First-principles data

compound, space group, case, method, remark, result
"hydroxylated monoclinic HfO2(001), 7.6 bridging OH groups per square nanometre", -, "recoil ejection of H from the surface, kick along the outward normal to the H atom, which has 1 H-O bond to the surface and is outermost, 1.06 nm² cell at 0 K", r2SCAN molecular dynamics, not checked against measurements, outward E_kin of H after escape (estimate for 6.641 eV recoil) 0.48 eV; outward E_kin of H after escape (estimate for 7.462 eV recoil) 1.61 eV
the reaction ZrCp2Cl2* + AlI2* → ZrCp2Cl* + AlClI2* on Al-terminated D023-ZrAl3(110), -, -, RPBE//rev-vdW-DF2, a lower minimum lies just before the saddle, activation energy Ea (reference: reactants adsorbed separately) 0.49 eV
zincite (ZnO), -, "gold-on-zinc substitution, net spin 1 μB at charge 0 and 0 μB at charge -1", HSE06 hybrid DFT, "such barriers missed their lab check, and real ones can be far lower", "classical electron capture barrier at charge 0 from the configuration coordinate diagram 0.00 eV; Marcus activation energy for electron capture by the defect in charge state 0 0.01 eV; Marcus hole-capture barrier, q = -1 0.16 eV"
α-AlF3(01-12) at its sixfold site, -, "reaction Al(OH)2* + F* + H2O(g) → Al(OH)3* + HF(g) at a top Al atom (originally bonded to 6 F), 1.92 nm² cell", ωB97M-V//r2SCAN+rVV10, not checked against measurements; a state may be metastable, reaction energy of the ligand's uptake 0.16 eV
the gas-phase silylation SiH2I2 + SiH2Cl2 → SiHCl2SiHI2 + H2, -, -, r2SCAN-D4//ωB97X-D3(BJ), not checked against measurements, 298 K activation enthalpy for the singlet channel measured from the separated-reactant asymptote 236.2 kJ/mol
"TiN(111), with a full layer of O in the places of the next N", -, "recoil ejection of N from the surface, kick along the outward normal to the N atom, which has 6 N-Ti bonds to the surface and lies 2.18 Å below the highest atom, 0.93 nm² cell at 0 K, one trajectory after a recoil of 18.31 eV", r2SCAN molecular dynamics, -, instantaneous restoring force experienced by N at time 37.29 fs 1.37 eV/Å; instantaneous restoring force experienced by N at time 48.36 fs 0.06 eV/Å; instantaneous restoring force experienced by N at time 57.92 fs -0.15 eV/Å; instantaneous restoring force experienced by N at time 69.2 fs 0.06 eV/Å
monoclinic ZrO2, -, "hafnium-on-zirconium substitution next to an oxygen vacancy, charge +2, on the O site with 3 Zr at 2.05 to 2.16 Å, atom: O with 3 Zr at 2.10 to 2.42 Å and 1 Hf at 2.13 Å, 2.1 Å from the defect", r2SCAN ΔSCF, such values missed their lab check, "O 1s core-level shift relative to the same site in the perfect crystal 0.81 eV; ΔEB(O 1s) relative to the perfect-crystal O site average 1.04 eV; O 1s BE shift due to initial-state effects, relative to the same lattice site in the pristine bulk 0.82 eV; final-state term of the O 1s CLS (referenced to the equivalent site in the defect-free bulk) -0.01 eV"
alpha-Al2O3, "R-3c, No. 167", "scandium-on-aluminum substitution, charge +1, spin 1/2, about C1 symmetry, nucleus: Al with 6 O at 1.84 to 1.97 Å, 1.92 Å from the atom with the most spin", PBEsol on HSE06 geometries, -, ∫(ρ↑ − ρ↓) dV over the atom's Voronoi cell -0.002 electrons
bare W(110), -, "reacted SiH2 (split into Si (on W) and 2 × H (on W)), coverage 0.88 per nm²", r2SCAN on r2SCAN+rVV10 geometries, other products may be lower, work function (WF) of the surface with the adsorbed species 4.92 eV
bixbyite In2O3, "Ia-3, No. 206", "sodium-on-indium substitution, on the In site with 6 O neighbours at a mean 2.18 Å, net spin 1 μB at charge -1 and 0 μB at charge -2", r2SCAN + one-dimensional multiphonon theory with HSE06 coupling, "one charge is never the lowest (negative U); the host also self-traps holes; from an extrapolated curve; near or past the s-wave limit, so it only shows fast capture; such values missed their lab check badly, and real capture can be far faster", σp(T = 300 K) for direct multiphonon capture of a hole at a defect of charge -2 3.6e-14 cm²
reaction Ru(C2H5)Cp(CO)2* → Ru(cyclo[CCHCHCHCH])(C2H5)(CO)2* + H* on Ru(0001) precovered with 5.0 C2H5 per nm², -, 1.59 nm² cell, harmonic transition-state theory on r2SCAN+rVV10//rev-vdW-DF2, "the same calculation in rev-vdW-DF2 missed its lab check on clean surfaces' barriers; the layer rearranges into a higher form than its reference, and a lower one may exist; the search may have missed a lower arrangement of the layer; any barrier to entering the layer is left out; may be too fast, as any rise to the separated fragments isn't counted", "log₁₀ of the reaction probability per gas-surface collision at 300 °C, without blocking by the layer 0.0"
IrO2, P42/mnm, "V migration by the vacancy mechanism, on Ir's site, paired with a vacancy of Ir, rich limits set by the pure elements or spontaneous vacancies, ignoring other compounds", optB86b-vdW on r2SCAN geometries, the same calculation in r2SCAN missed its lab check; diffusion in real samples may be far faster, diffusion activation energy at the equilibrium vacancy concentration under Ir-rich conditions 6.92 eV; diffusion activation energy at the equilibrium vacancy concentration under O-rich conditions 4.09 eV